{"formula": "(101) surface of α-cristobalite SiO₂ with a single-silanol density of 4.9 nm⁻²", "case": "C atom (in C8H23N4Ta; bonded to 3 H and N; one of 7 alike) of the adsorbed product of the step O-Ta(NMe2)4* + H → O-Ta(NMe2)3(NMeCH2)* + H2 (earlier: Ta(NMe2)5 binds at O-H and loses NMe2 as HNMe2), surface coverage 0.61 nm⁻²", "xc": "r2SCAN ΔSCF on r2SCAN+rVV10 geometries", "remark": "its lab check passed, but had no case like this; the product may have lower forms", "C 1s core ionization energy (relative to the vacuum level of the surface with no adsorbate, calibrated using one experimental peak) [eV]": 290.97}